Relaxed structures from a DFT study of an N dangling bond (backed by two Si and one Ga) near the interface of Si3N4 on the polar faces of Al0.25Ga0.75N

They can include metastable forms and reference structures, such as a clean host or a free molecule. Learned potentials proposed many of the starting structures, and made any amorphous part.

A reaction's end (Al20Ga55H23N146Si50), relaxed in HSE06:
294
Lattice="11.4786 0 0 -0.4415 11.4701 0 -0.3003 -0.2072 23.7841" pbc="T T T"
H 7.295 10.32 0.019
N 10.197 1.202 0.475
N 0.038 6.632 0.532
N 9.172 4.409 0.677
N 6.991 1.981 0.798
N 3.831 2.716 0.83
N 0.749 3.523 0.835
N 6.088 5.028 0.761
N 2.123 8.902 0.841
N 10.562 9.683 0.825
N 4.305 11.078 0.77
N 8.304 7.374 0.917
N 5.243 8.044 0.911
N 1.635 0.418 0.955
N 3.099 5.808 0.959
N 7.47 10.423 1.006
Ga 8.742 2.499 1.242
Ga 10.139 7.86 1.33
Al 9.251 10.971 1.318
Ga 6.537 0.276 1.421
Ga 3.362 0.895 1.433
Al 0.405 1.68 1.355
Ga 5.687 3.192 1.393
Ga 10.95 4.874 1.391
Ga 7.832 5.575 1.438
Al 4.763 6.27 1.449
Ga 1.787 7.053 1.369
Al 0.838 10.191 1.42
Ga 2.578 4.096 1.454
Ga 6.987 8.633 1.542
Ga 3.9 9.331 1.492
N 8.792 2.517 3.25
N 9.228 10.94 3.234
N 0.358 1.758 3.27
N 10.964 4.849 3.304
N 10.102 7.843 3.29
N 0.862 10.078 3.327
N 6.528 0.207 3.369
N 3.495 0.956 3.379
N 5.663 3.323 3.352
N 2.576 4.056 3.401
N 7.826 5.549 3.361
N 4.828 6.331 3.369
N 1.734 7.116 3.365
N 6.949 8.616 3.449
N 3.898 9.323 3.417
Ga 1.688 0.449 3.912
Ga 10.098 1.245 3.938
Ga 6.999 2.015 3.924
Ga 9.202 4.288 3.945
Al 3.043 5.833 3.912
Ga 10.547 9.649 3.928
Ga 3.905 2.756 3.982
Ga 0.803 3.523 3.959
Al 6.089 5.057 3.97
Ga -0.032 6.611 3.985
Ga 8.33 7.343 3.972
Al 5.216 8.081 4.011
Al 2.14 8.856 3.993
Ga 7.454 10.437 3.967
Ga 4.345 11.145 4.031
N 3.002 5.848 5.839
N 1.696 0.463 5.886
N 10.099 1.23 5.891
N 6.99 1.96 5.897
N 3.899 2.751 5.923
N 0.777 3.547 5.915
N 9.252 4.301 5.894
N 6.108 5.044 5.855
N -0.029 6.562 5.932
N 8.335 7.361 5.907
N 5.194 8.131 5.889
N 2.167 8.854 5.893
N 10.537 9.653 5.878
N 7.424 10.457 5.918
N 4.371 11.131 5.982
Al 6.55 0.215 6.528
Ga 0.387 1.74 6.55
Ga 8.764 2.5 6.51
Ga 5.671 3.26 6.529
Ga 2.576 4.056 6.508
Al 10.982 4.806 6.511
Ga 7.874 5.559 6.493
Ga 4.776 6.322 6.51
Al 1.724 7.096 6.483
Ga 10.113 7.873 6.524
Ga 6.978 8.645 6.5
Al 3.897 9.366 6.519
Ga 0.834 10.148 6.54
Ga 9.212 10.919 6.539
Ga 3.456 0.966 6.558
N 6.539 0.218 8.432
N 10.987 4.799 8.403
N 7.829 5.553 8.429
N 1.729 7.097 8.374
N 6.949 8.627 8.444
N 3.926 9.331 8.41
N 3.427 1.003 8.52
N 0.421 1.707 8.523
N 8.761 2.502 8.453
N 5.636 3.285 8.487
N 2.623 4.015 8.464
N 4.832 6.318 8.47
N 10.105 7.907 8.461
N 0.85 10.192 8.511
N 9.213 10.918 8.491
Ga 9.201 4.311 9.026
Al 6.109 5.034 9.048
Ga -0.037 6.606 9.017
Ga 8.315 7.358 9.011
Al 5.226 8.092 9.026
Ga 10.092 1.238 9.104
Ga 6.984 2 9.09
Al 3.9 2.762 9.095
Ga 0.851 3.537 9.094
Ga 3.027 5.819 9.084
Ga 2.158 8.858 9.103
Ga 7.427 10.409 9.079
Ga 4.313 11.135 9.061
Al 1.721 0.454 9.156
Ga 10.561 9.685 9.172
N 6.131 5.001 10.942
N -0.015 6.646 10.942
N 8.342 7.378 10.92
N 5.215 8.088 10.915
N 3.903 2.769 10.996
N 9.199 4.312 10.951
N 2.972 5.85 11.032
N 7.43 10.412 11.045
N 4.266 11.049 11.002
N 1.686 0.459 11.081
N 10.085 1.3 11.058
N 7.042 1.98 11.061
N 0.834 3.541 11.069
N 2.182 8.807 11.073
N 10.557 9.737 11.171
Ga 10.971 4.874 11.518
Ga 6.465 0.169 11.595
Al 0.381 1.77 11.576
Al 8.79 2.578 11.582
Ga 5.67 3.23 11.626
Ga 7.863 5.618 11.582
Ga 4.788 6.274 11.556
Ga 10.098 7.896 11.593
Ga 6.986 8.594 11.564
Al 3.929 9.265 11.603
Ga 3.476 0.971 11.698
Al 1.671 7.074 11.674
Ga 9.139 11.02 11.725
Ga 2.607 4.069 11.773
Ga 0.943 10.115 11.851
H 0.071 0.241 13.249
H 0.367 1.804 13.161
H 3.708 1.128 13.284
H -0.576 10.979 13.275
N 6.076 0.028 13.426
N 8.932 2.942 13.389
N 10.796 5.195 13.45
N 8.082 5.769 13.496
N 5.009 6.099 13.454
N 1.391 7.148 13.548
N 9.991 7.815 13.49
N 6.977 8.272 13.451
N 4.057 8.68 13.556
N 5.558 3.14 13.727
N 2.938 4.282 13.657
N 8.984 0.009 13.822
N 1.577 9.816 13.834
H 6.528 3.389 13.948
H -0.017 4.534 13.877
Si 9.152 4.562 13.931
H 4.258 9.613 13.949
Si 8.395 7.412 14.007
Si 5.487 7.609 14.042
Si -0.217 6.838 14.114
Si 4.54 4.651 14.213
H 0.447 2.686 14.304
Si 2.383 8.337 14.321
H 9.261 10.974 14.382
Si 5.581 1.355 14.453
Si 6.928 11.203 14.496
Si 8.817 1.729 14.58
N 0.549 3.404 15.032
Si 2.168 3.913 15.129
Si 0.889 10.585 15.13
N 7.233 1.398 15.159
N 1.502 0.796 15.377
N 9.2 4.314 15.598
N 10.664 10.629 15.578
N 3.357 2.74 15.703
N 8.462 7.863 15.714
N 4.641 0.47 15.772
N 10.093 1.833 15.768
N 5.687 7.652 15.755
N 6.569 10.181 15.79
N 4.689 4.832 15.946
N -0.393 6.79 15.868
Si 10.611 3.457 16.035
N 2.807 8.042 16.013
Si 3.004 1.18 16.14
Si -0.114 0.795 16.154
H 9.034 5.104 16.206
N 1.941 5.26 16.26
Si 7.029 8.594 16.29
Si 4.372 7.928 16.75
Si 4.52 3.341 16.84
Si 9.802 7.588 16.753
N 1.29 10.028 16.771
Si 5.255 10.868 16.781
H 6.399 2.053 16.923
Si 0.482 5.75 17.009
Si 3.434 5.397 17.06
Si -0.358 10.197 17.186
N 4.24 9.572 17.386
N 11.056 4.215 17.476
Si 2.511 9.156 17.456
N 5.675 2.358 17.579
H 6.806 6.053 17.698
N 2.575 1.362 17.786
N 10.303 8.908 17.81
N -0.146 0.318 17.882
N 9.396 6.435 17.946
N 6.835 0.123 18.034
N 4.053 6.702 17.956
N 7.077 8.772 18.007
N 3.487 4.007 18.061
H 2.024 0.625 18.196
N 0.598 6.745 18.444
H 8.725 2.148 18.561
Si 7.926 5.996 18.652
Si 7.359 10.364 18.733
Si 2.665 2.733 18.797
Si 10.055 3.893 18.913
Si 5.894 1.283 19.009
N 9.643 2.212 18.989
N 8.35 4.433 19.202
Si 10.562 6.516 19.231
N 2.106 8.843 19.193
Si 10.356 0.687 19.29
N 8.968 10.674 19.363
Si 10.099 9.296 19.503
Si 6.495 8.127 19.569
Si 4.268 6.281 19.675
N 4.973 -0.063 19.812
N 1.294 3.032 19.829
Si 1.597 7.264 19.791
N 10.925 4.982 19.938
N 3.808 2.295 19.978
N 5.418 4.908 20.03
N 2.559 5.861 20.129
N 7.491 6.863 20.102
N 4.889 7.928 20.123
N 6.39 2.487 20.223
N 9.89 7.772 20.18
N 6.632 9.755 20.172
Si 7.098 4.058 20.295
N 2.133 0.319 20.361
N -0.032 9.889 20.449
Si 1.714 10.062 20.429
Si 1.12 4.66 20.47
Si 4.888 3.369 20.611
Si 3.765 0.733 20.654
Si 4.778 9.742 20.654
Si 1.124 1.6 20.909
N 10.985 0.934 21.007
H -0.386 10.703 20.963
Si 8.683 7.372 21.324
N 0.692 7.361 21.403
H 0.147 8.222 21.354
N 3.136 9.89 21.522
Si 7.257 10.091 21.769
N 8.37 0.275 22.024
N 7.342 4.323 22.034
N 0.768 4.828 22.184
N 9.537 6.027 22.216
N 8.191 8.74 22.178
H 7.566 0.822 22.344
N 4.063 0.942 22.332
N 4.502 3.644 22.267
N 5.527 10.151 22.255
Si 9.807 1.254 22.382
N 1.663 2.297 22.396
N 10.103 3.033 22.384
H 5.458 6.139 22.392
Si -0.174 6.237 22.493
Si 8.952 4.403 22.689
Si 5.758 4.75 22.79
Si 4.049 10.83 22.805
Si 3.417 2.413 22.894
Si 0.363 3.348 22.896
H 1.892 8.685 23.606
H 10.215 9.46 23.587
H 7.95 7.332 23.693
H 4.974 7.889 23.676

A reaction's end (Al20Ga55H23N146Si50), relaxed in HSE06:
294
Lattice="11.4786 0 0 -0.4415 11.4701 0 -0.3003 -0.2072 23.7841" pbc="T T T"
H 7.294 10.32 0.019
N 10.196 1.202 0.474
N 0.037 6.632 0.532
N 9.171 4.409 0.677
N 6.99 1.981 0.797
N 3.83 2.716 0.829
N 0.749 3.523 0.835
N 6.087 5.028 0.76
N 2.122 8.902 0.841
N 10.562 9.683 0.824
N 4.304 11.078 0.769
N 8.304 7.374 0.917
N 5.243 8.044 0.91
N 1.635 0.418 0.955
N 3.099 5.808 0.959
N 7.47 10.423 1.006
Ga 8.742 2.499 1.242
Ga 10.139 7.86 1.33
Al 9.25 10.971 1.317
Ga 6.537 0.276 1.421
Ga 3.362 0.895 1.432
Al 0.404 1.68 1.354
Ga 5.686 3.192 1.393
Ga 10.95 4.874 1.391
Ga 7.831 5.575 1.437
Al 4.763 6.27 1.449
Ga 1.787 7.053 1.368
Al 0.838 10.191 1.42
Ga 2.578 4.096 1.453
Ga 6.986 8.633 1.541
Ga 3.9 9.331 1.492
N 8.792 2.517 3.249
N 9.227 10.939 3.234
N 0.358 1.758 3.27
N 10.963 4.849 3.303
N 10.101 7.844 3.289
N 0.861 10.078 3.327
N 6.527 0.207 3.368
N 3.494 0.956 3.378
N 5.662 3.323 3.352
N 2.575 4.056 3.4
N 7.825 5.549 3.361
N 4.827 6.331 3.369
N 1.733 7.116 3.364
N 6.948 8.616 3.448
N 3.898 9.323 3.417
Ga 1.687 0.449 3.911
Ga 10.098 1.245 3.938
Ga 6.998 2.015 3.924
Ga 9.201 4.288 3.945
Al 3.042 5.833 3.911
Ga 10.546 9.649 3.927
Ga 3.905 2.756 3.982
Ga 0.803 3.523 3.959
Al 6.088 5.058 3.97
Ga -0.033 6.611 3.984
Ga 8.33 7.343 3.972
Al 5.216 8.081 4.01
Al 2.14 8.856 3.992
Ga 7.453 10.436 3.966
Ga 4.345 11.145 4.031
N 3.002 5.848 5.839
N 1.696 0.463 5.886
N 10.098 1.23 5.89
N 6.99 1.96 5.897
N 3.898 2.751 5.923
N 0.776 3.547 5.914
N 9.251 4.301 5.894
N 6.108 5.044 5.855
N -0.029 6.562 5.932
N 8.335 7.361 5.907
N 5.194 8.131 5.889
N 2.166 8.854 5.893
N 10.536 9.653 5.878
N 7.424 10.457 5.918
N 4.37 11.131 5.981
Al 6.549 0.215 6.528
Ga 0.387 1.74 6.549
Ga 8.763 2.5 6.509
Ga 5.671 3.26 6.528
Ga 2.575 4.056 6.507
Al 10.981 4.806 6.51
Ga 7.874 5.559 6.493
Ga 4.776 6.322 6.51
Al 1.724 7.096 6.483
Ga 10.113 7.873 6.523
Ga 6.977 8.645 6.5
Al 3.897 9.366 6.519
Ga 0.834 10.148 6.54
Ga 9.212 10.919 6.538
Ga 3.455 0.966 6.557
N 6.539 0.218 8.432
N 10.987 4.799 8.402
N 7.829 5.552 8.429
N 1.729 7.097 8.374
N 6.948 8.627 8.444
N 3.925 9.331 8.409
N 3.426 1.003 8.519
N 0.421 1.707 8.523
N 8.761 2.502 8.453
N 5.635 3.285 8.487
N 2.623 4.015 8.464
N 4.831 6.318 8.47
N 10.104 7.907 8.461
N 0.849 10.192 8.511
N 9.213 10.918 8.491
Ga 9.201 4.311 9.025
Al 6.109 5.034 9.048
Ga -0.037 6.606 9.017
Ga 8.315 7.358 9.011
Al 5.226 8.092 9.026
Ga 10.092 1.238 9.103
Ga 6.983 2 9.09
Al 3.9 2.762 9.095
Ga 0.85 3.537 9.094
Ga 3.027 5.819 9.084
Ga 2.157 8.858 9.103
Ga 7.427 10.409 9.079
Ga 4.313 11.135 9.061
Al 1.721 0.454 9.156
Ga 10.561 9.685 9.172
N 6.131 5.001 10.942
N -0.015 6.646 10.941
N 8.341 7.378 10.92
N 5.215 8.088 10.914
N 3.902 2.769 10.996
N 9.198 4.312 10.951
N 2.971 5.85 11.031
N 7.429 10.412 11.044
N 4.265 11.049 11.002
N 1.686 0.459 11.081
N 10.084 1.3 11.058
N 7.041 1.98 11.061
N 0.834 3.541 11.069
N 2.182 8.807 11.073
N 10.557 9.737 11.171
Ga 10.97 4.874 11.517
Ga 6.464 0.17 11.595
Al 0.381 1.77 11.575
Al 8.789 2.579 11.582
Ga 5.67 3.23 11.626
Ga 7.863 5.618 11.582
Ga 4.787 6.274 11.556
Ga 10.098 7.896 11.593
Ga 6.985 8.594 11.564
Al 3.929 9.265 11.602
Ga 3.476 0.971 11.698
Al 1.671 7.073 11.674
Ga 9.139 11.021 11.725
Ga 2.607 4.069 11.773
Ga 0.943 10.115 11.85
H 0.073 0.243 13.249
H 0.366 1.806 13.159
H 3.705 1.128 13.284
H -0.574 10.982 13.276
N 6.075 0.028 13.425
N 8.931 2.942 13.389
N 10.796 5.195 13.449
N 8.081 5.769 13.496
N 5.009 6.099 13.454
N 1.39 7.148 13.548
N 9.99 7.815 13.49
N 6.976 8.273 13.45
N 4.056 8.68 13.556
N 5.558 3.14 13.727
N 2.938 4.282 13.657
N 8.984 0.008 13.822
N 1.577 9.816 13.834
H 6.528 3.389 13.948
H -0.018 4.534 13.877
Si 9.151 4.562 13.93
H 4.258 9.613 13.948
Si 8.395 7.412 14.007
Si 5.487 7.609 14.042
Si -0.218 6.838 14.113
Si 4.54 4.651 14.212
H 0.446 2.687 14.303
Si 2.383 8.337 14.321
H 9.261 10.974 14.381
Si 5.582 1.356 14.454
Si 6.927 11.202 14.496
Si 8.818 1.728 14.58
N 0.549 3.404 15.032
Si 2.168 3.913 15.129
Si 0.889 10.585 15.129
N 7.234 1.399 15.159
N 1.502 0.796 15.377
N 9.2 4.314 15.598
N 10.663 10.629 15.577
N 3.357 2.74 15.703
N 8.462 7.863 15.714
N 4.64 0.47 15.772
N 10.093 1.833 15.767
N 5.686 7.652 15.754
N 6.569 10.181 15.789
N 4.688 4.832 15.945
N -0.394 6.79 15.868
Si 10.61 3.457 16.034
N 2.807 8.042 16.013
Si 3.003 1.18 16.14
Si -0.114 0.795 16.154
H 9.034 5.104 16.205
N 1.94 5.26 16.26
Si 7.028 8.594 16.29
Si 4.372 7.928 16.749
Si 4.52 3.341 16.84
Si 9.802 7.588 16.753
N 1.289 10.028 16.77
Si 5.255 10.868 16.78
H 6.399 2.054 16.923
Si 0.482 5.751 17.009
Si 3.434 5.397 17.059
Si -0.359 10.197 17.186
N 4.24 9.572 17.386
N 11.056 4.215 17.475
Si 2.511 9.156 17.456
N 5.675 2.358 17.579
H 6.805 6.053 17.697
N 2.575 1.363 17.785
N 10.302 8.908 17.81
N -0.146 0.318 17.882
N 9.395 6.435 17.945
N 6.834 0.123 18.034
N 4.053 6.703 17.955
N 7.076 8.772 18.006
N 3.487 4.007 18.06
H 2.024 0.625 18.195
N 0.598 6.745 18.444
H 8.724 2.148 18.562
Si 7.925 5.996 18.651
Si 7.359 10.364 18.733
Si 2.664 2.733 18.796
Si 10.055 3.893 18.912
Si 5.894 1.283 19.009
N 9.643 2.212 18.989
N 8.349 4.433 19.202
Si 10.562 6.516 19.231
N 2.105 8.843 19.192
Si 10.355 0.687 19.289
N 8.967 10.674 19.362
Si 10.098 9.296 19.503
Si 6.495 8.127 19.569
Si 4.268 6.281 19.675
N 4.972 -0.064 19.811
N 1.294 3.032 19.829
Si 1.597 7.264 19.791
N 10.925 4.982 19.938
N 3.808 2.295 19.977
N 5.417 4.908 20.03
N 2.558 5.861 20.128
N 7.49 6.863 20.102
N 4.889 7.928 20.123
N 6.39 2.487 20.223
N 9.89 7.772 20.18
N 6.632 9.755 20.171
Si 7.097 4.058 20.295
N 2.132 0.319 20.36
N -0.032 9.889 20.449
Si 1.713 10.062 20.429
Si 1.12 4.66 20.47
Si 4.888 3.369 20.61
Si 3.765 0.734 20.654
Si 4.778 9.742 20.653
Si 1.123 1.6 20.908
N 10.985 0.934 21.007
H -0.386 10.704 20.963
Si 8.682 7.371 21.323
N 0.692 7.361 21.403
H 0.147 8.222 21.353
N 3.136 9.89 21.522
Si 7.256 10.091 21.768
N 8.37 0.275 22.024
N 7.341 4.323 22.033
N 0.768 4.828 22.184
N 9.537 6.027 22.216
N 8.191 8.74 22.178
H 7.565 0.823 22.343
N 4.062 0.942 22.331
N 4.502 3.644 22.266
N 5.527 10.151 22.255
Si 9.807 1.254 22.381
N 1.663 2.297 22.396
N 10.103 3.033 22.384
H 5.457 6.139 22.391
Si -0.175 6.237 22.492
Si 8.952 4.403 22.688
Si 5.757 4.75 22.789
Si 4.048 10.83 22.804
Si 3.416 2.413 22.893
Si 0.363 3.348 22.896
H 1.891 8.685 23.605
H 10.214 9.46 23.586
H 7.95 7.332 23.692
H 4.973 7.889 23.676
